Computed values

BaTh5P6 in P-3m1, No. 164 was studied in r2SCAN, where its γ (most stable face and termination) equals 0.83 J m⁻² and its electron work function for the energetically most favorable surface orientation and termination equals 2.82 eV. Within r2SCAN, Ta3SiB4 in P-6m2, No. 187 (element: Si) is found to have a γ (most stable face and termination) of 2.41 J m⁻², an electron work function for the energetically most favorable surface orientation and termination of 5.25 eV and a top-view Si coverage of the most stable facet of 82 %. Ta8NiPd in P4/mmm, No. 123 (element: Pd) was studied in r2SCAN, where its γ (most stable face and termination) equals 1.56 J m⁻², its electron work function for the energetically most favorable surface orientation and termination equals 4.47 eV and its top-view Pd coverage of the most stable facet equals 76 %. Within r2SCAN, BaLaTi4As4O2 in P4/mmm, No. 123 is found to have a γ (most stable face and termination) of 0.63 J m⁻² and an electron work function for the energetically most favorable surface orientation and termination of 1.25 eV.